{"formula": "Ba2CaHf3O9", "sg": "#164", "xc": "DFT-PBEsol", "energy of formation [eV per atom]": -3.4}